Calculated properties

ReVS₄, two-dimensional crystal
functional: PBEsol
electron effective mass m*: 0.52 m₀

hexagonal boron nitride, (0001)-plane biaxial strain: +1.5%
functional: non-SCC DFTB+LJ (tight binding)
electron effective mass m*: 0.61 m₀

ordered BaZr₀.₅Ti₀.₅O₃ (space group Amm2), (001)-plane biaxial strain: -1.5%
functional: PBEsol
electron effective mass m*: 0.63 m₀

rhombohedral double perovskite TaBiBa₂O₆, (0001)-plane biaxial strain: -2%
functional: PBE
electron effective mass m*: 0.50 m₀

Al₂BiLaO₆ (space group P4₂/mcm)
functional: r2SCAN+rVV10
electron effective mass m*: 0.48 m₀

ScAl3B2N6 (space group P3m1), at 8 GPa
functional: PBE
electron effective mass m*: 1.80 m₀

germanous oxide (GeO), two-dimensional crystal
functional: GLLB-SC
electron effective mass m*: 0.66 m₀

B1 barium monosulfide, (001)-plane biaxial strain: +1%
functional: PBEsol
remark: doubtful
electron effective mass m*: 0.42 m₀

ScTlK₂Br₆ (space group Fm3̄m), at 8 GPa
functional: PBE
electron effective mass m*: 0.84 m₀

α-MgH2 (space group P42/mnm), at 8 GPa
functional: PBE+D4
electron effective mass m*: 0.56 m₀

open-framework Si (Si24) (space group Cmcm)
functional: PBE
electron effective mass m*: 0.30 m₀
measured: Si (phase not stated): electron mass = 0.19 m_e (smallest effective mass)

ordered W₀.₅Mo₀.₅O₃ (space group Amm2), at 4.5 GPa
functional: PBEsol
remark: doubtful
electron effective mass m*: 0.42 m₀

AlB₃N₃P (space group Imm2), at 4.5 GPa
functional: GFN1-xTB (tight binding)
remark: doubtful
electron effective mass m*: 0.89 m₀

SnTiCs₄Cl₁₂ (space group P4/mmm), at 2 GPa
functional: LDA
electron effective mass m*: 2.10 m₀

ordered In₀.₅Al₀.₅N (space group Pmn2₁), (001)-plane biaxial strain: -3%
functional: PBE+D3(BJ)
electron effective mass m*: 0.19 m₀

LuYAl2O6 (space group R32), at 3 GPa
functional: r²SCAN
electron effective mass m*: 1.11 m₀

Cd3S2Se (space group Cm), -2.25% biaxial strain in the (100) plane, other dimensions held
functional: PBEsol
electron effective mass m*: 0.10 m₀

FeLa₂NaO₆ (space group R3̄), (112̄0)-plane biaxial strain: +2%
functional: PBEsol
remark: doubtful
electron effective mass m*: 1.35 m₀

ordered W₀.₅Mo₀.₅Se₁.₇₅Te₀.₂₅ (space group P3m1), (0001) in-plane biaxial strain of +3%, no out-of-plane cell relaxation
functional: GFN1-xTB (tight binding)
electron effective mass m*: 1.04 m₀

Zr₂TiPb₃O₉ (space group Cmmm), at 3 GPa
functional: r²SCAN
remark: doubtful
electron effective mass m*: 0.75 m₀

AgK₅Se₃ (space group P6̄2m)
functional: PBEsol
electron effective mass m*: 0.26 m₀

Ga₆P₅As (space group P4̄m2), ε = +1% along [100], all other strain components zero
functional: revPBE
remark: doubtful
electron effective mass m*: 0.32 m₀

calcium difluoride (CaF₂) (space group Pnma)
functional: PBE
electron effective mass m*: 0.53 m₀

tungstia (WO₃) (space group P4̄2₁m), (001)-plane biaxial strain: +2.4%
functional: BLYP
electron effective mass m*: 0.47 m₀
measured: unstrained WO3 (P21/c): electron mass = 0.9 m_e (298 K, approximate value)